Crystal; Space group; Theory; Remark; Result
the Σ9 (552)/(-1-12)[1-10] asymmetric tilt grain boundary in fcc Rh; -; DFT (PBEsol); not checked against measurements; W_sep 4.18 J m-2
V8N; #136; optB88-vdW//rev-vdW-DF2; not checked against measurements; "Gibbs free energy of formation at 200 °C from solid V and N2 gas at 1 bar (harmonic approximation) -0.286 eV per atom; Gibbs free energy of formation at 300 °C from solid V and N2 gas at 1 bar (harmonic approximation) -0.270 eV per atom; Gibbs free energy of formation at 400 °C from solid V and N2 gas at 1 bar (harmonic approximation) -0.254 eV per atom"